compound; space group; system; theory; remark; result
Cd2MgZn3S6; P1; -; r²SCAN; -; "hole mass (harmonic mean over directions) 0.440 m_e; highest zone-centre vibration of the computed cell 366.0 cm⁻¹; energy of mixing from CdZn2S3 and CdMg2S3 in the Cc structure 4.695 meV/atom"
Ta3In; Cmmm; -; LAK; -; "density of states within about 0.2 eV of the Fermi level 0.794 states/eV per atom; mean Fermi velocity 3.996 10⁵ m/s"
Pb3Si5; R3m, rhombohedral; -; MACE-MPA-0 (machine-learned potential); -; volume 27.8 Å³ per atom
Tl3In2Cl2Br3; Cm, monoclinic; +1.2% isotropic strain within the (001) plane; HSE06; -; "lattice constant a 15.76 Å; lattice constant b 4.752 Å; lattice constant c 11.33 Å; density 5.184 g/cm³; mean distance to the nearest neighbour 3.281 Å; shortest distance from In to its first shell of neighbours 3.245 Å"
MnFePt2; I-4m2, tetragonal; -; PBEsol; -; lowest optical phonon at the zone centre (negative if imaginary) 135.7 cm⁻¹
K3BrI2; P-3m1, trigonal; -; PBEsol; -; volume 40.4 Å³ per atom
Pt2Cu3; R-3m, rhombohedral; -2.4% isotropic strain within the (0001) plane; vdW-DF-C09; -; "density of states within about 0.2 eV of the Fermi level 0.339 states/eV per atom; energy relative to the unstrained cell 21.86 meV/atom; mean in-plane stress, positive in tension -12.12 GPa"
YHfPt4Si2; P-6m2; -; r²SCAN; -; "resistivity from phonons at 300 K (in the basal plane) 8.692 μΩ cm; resistivity from phonons at 300 K (along c) 112.1 μΩ cm; electron-phonon coupling constant λ 0.171; electrons' mean free path at 300 K 22.18 nm"
Fr2MoOBr5; I4mm; -; HSE06; -; volume 37.7 Å³ per atom
ZrTi2S2Se4; C2, monoclinic; -; HSE06; -; calculated band gap 0.59 eV
MgAgZn; P-6m2, hexagonal; -; LAK; -; volume 18.5 Å³ per atom
HfZrWC2; R3m, rhombohedral; -; N12; -; density of states within about 0.2 eV of the Fermi level 0.320 states/eV per atom
TaNiCuAl; F-43m, cubic; -; HSE06; -; volume 13.5 Å³ per atom
Ca2Pt3Sn; R-3m, rhombohedral; -; PBEsol; -; resistivity at 300 K 15.4 μΩ cm
Hg4SSe3; Cm; -; MACE-MPA-0 (machine-learned potential); -; formation energy -0.19 eV per atom
GaAlP2; P-4m2; -; GFN1-xTB (tight binding); -; volume 21.9 Å³ per atom
silver aluminum telluride; P-4m2, tetragonal; -; WC+SOC; -; mean electron effective mass 0.07 electron masses
ScSb2InO6; R3, rhombohedral; -; r²SCAN; doubtful; bulk modulus 86 GPa
In3Te4; R-3m, rhombohedral; [1-100] axis strained uniaxially by +0.75%; HISS+SOC; -; calculated band gap 0.00 eV
Ga3AlP2As2; R3m, rhombohedral; +3% isotropic strain within the (11-20) plane; r2SCAN+D3(BJ)-ATM; -; volume 22.3 Å³ per atom
Cu3Au-type ZnPt3; -; using the CoPt3 cell parameters; TM; doubtful; "density of states within about 0.2 eV of the Fermi level 0.848 states/eV per atom; mean Fermi velocity 4.272 10⁵ m/s"
Sn2GeSi5; P3m1; +1.6% biaxial strain in the (0001) plane; r²SCAN; -; "density of states within about 0.2 eV of the Fermi level 0.039 states/eV per atom; energy relative to the unstrained cell 6.444 meV/atom; mean in-plane stress, positive in tension 2.655 GPa"
Li2H4O2BrI; Pmm2, orthorhombic; [001] axis strained uniaxially by +1%; r2SCAN+D3(BJ); -; static dielectric constant 11.4
MgCdPt2In2; P-4m2, tetragonal; +2% isotropic strain within the (001) plane; HSE06; -; calculated band gap 0.00 eV
MgTlSbCl6; P312, trigonal; -; PBEsol; without LO-TO splitting; highest zone-center phonon frequency 283 cm⁻¹
Mg3Ge2ZnO6; Pm; -; LDA; -; calculated band gap 1.94 eV
In4AlAs4Sb; R3m, rhombohedral; -; mBEEF; -; formation energy -0.33 eV per atom
Al2B3P4Sb; R3m, rhombohedral; -; r2SCAN+SOC; -; formation energy -0.19 eV per atom
VPd2Au; P4/mmm, tetragonal; -; HISS+SOC; -; calculated band gap 0.00 eV
TiW3CN3; P-6m2, hexagonal; -; PBEsol; -; formation energy -0.82 eV per atom
Ba3SrHf4O12; Amm2; -; r²SCAN; -; static dielectric constant 42.0
VW; Fd-3m; -; PBEsol; -; "density of states within about 0.2 eV of the Fermi level 0.882 states/eV per atom; mean Fermi velocity 5.211 10⁵ m/s; shear modulus (Hill average) 73.02 GPa; Young's modulus (Hill average) 200.3 GPa; elastic constant C11 393.4 GPa; elastic constant C12 193.9 GPa"